{"compound": "rhombohedral tin telluride", "system": "electron carriers", "method": "HSE06 with spin–orbit coupling", "max. power factor/τ (Seebeck magnitude ≥ 100 μV/K, T = 300 K) [×10¹⁰ W/(m K² s)]": 8.3, "max. power factor/τ (Seebeck magnitude ≥ 100 μV/K, T = 600 K) [×10¹⁰ W/(m K² s)]": 99}